Calculated properties

compound & system & theory & remark & ground-state Bader charge of O [e] \\
\hline
OH-terminated α-cristobalite SiO$_2$(101) bearing 4.9 single Si–OH groups per square nanometer & O atom (in C3H11AlNO3; bonded to O and Al; accepting an H bond from O) of the adsorbed product of the step O-AlH2(NMe3)* + O3 → O-AlH(NMe3)(OOOH)* (earlier: AlH3(NMe3) binds at O-H and loses H as H2), θ = 0.61 nm⁻² & r2SCAN on r2SCAN+rVV10 geometries & the product may have lower forms & -0.77 \\